At the rev-vdW-DF2//r2SCAN+rVV10 level, the reaction O-H* + O-B(OH)2* → (O)2B(OH)* + H2O (condensation; following O-H* + BCl3 → O-BCl2* + HCl and then O-BCl2* + H2O → O-BCl(OH)* + HCl and then O-BCl(OH)* + H2O → O-B(OH)2* + HCl; the grafted B is bonded to one O of the surface) on a-SiO2 surface, OH coverage 4.1 nm⁻² (lateral cell area of 1.45 nm²) (remark: not checked against measurements; one patch of a glass that a learned potential made) shows an energy of reaction to the separated products of 0.20 eV, a ΔE_r at the best site identified, products at infinite separation of 0.05 eV, a reaction energy with products still adsorbed of -0.18 eV and a desorption energy of the volatile product of 0.38 eV.